Simulation summary

polar Pca2₁ phase of HfO2 with 6.25 cat.% Al and 3.12 cat.% W, σ = 0, Hf29Al2WO64 SQS (one configuration), monodomain, direction 1 = longest axis, direction 3 = +P defined from the fluorite structure by HSE06 (remark: not checked against measurements) => piezoelectric stress coefficient e33 -2.03 C m⁻², piezoelectric stress coefficient e31 -3.47 C m⁻², piezoelectric stress coefficient e32 -1.84 C m⁻², piezoelectric stress coefficient e15 -0.70 C m⁻², piezoelectric stress coefficient e24 0.50 C m⁻²
SiH2I2* on NbSi2(10-12) (Si-terminated) with 5.2 I per nm² pre-adsorbed, 1.53 nm² of surface per periodic cell by r2SCAN+rVV10//rev-vdW-DF2 (remark: the same calculation in rev-vdW-DF2 missed its lab check on clean surfaces; the surface itself rearranges; an adsorbate has partly split; an adsorbed state may be short-lived; it may split as it lands; it binds differently on the clean surface) => adsorption energy relative to that on the clean surface (positive = destabilized) 0.89 eV
SiO2 on the {0001} faces of 4H-SiC (structural model 4), C atom (bonded to 1 H at 1.08 Å, 1 C at 1.55 Å and 2 Si at 1.85 to 1.93 Å; 1.2 Å from the defect's centre; 1.5 Å into the 4H-SiC from the interface at the Si face (0001) of 4H-SiC) at a regular C-C bond with added 2 F (charge 0; 0.4 Å into the 4H-SiC from the interface at the Si face (0001) of 4H-SiC) in a stack by PBEsol ΔSCF on HSE06 geometries (remark: atoms' shifts narrowly missed their lab check; one small model of the interface; a bond of the stack has broken; the named bond stays whole, and another breaks) => EB(C 1s) − ⟨EB⟩(C 1s inside defect-free 4H-SiC) 0.38 eV, ΔE_init(C 1s) relative to the mean binding energy inside defect-free 4H-SiC -0.03 eV, final-state shift ΔE_final(C 1s) vs. the mean line inside defect-free 4H-SiC 0.41 eV
monoclinic ZrO2 in P2_1/c, no. 14, Ga substituting for Zr paired with Cl substituting for O, charge +1, spin 1/2, on the O site with 3 Zr at a mean 2.09 Å, about C1 symmetry, nucleus: Cl with 1 Ga at 2.34 Å and 2 Zr at 2.50 to 2.62 Å, part of the defect, 2.87 Å from the atom with the most spin by r2SCAN on HSE06 geometries (remark: this charge is never the stable one) => ³⁵Cl nuclear quadrupole coupling constant e²qQ/h -16.6 MHz, ∫(ρ↑ − ρ↓) dV over the atom's Voronoi cell 0.018 electrons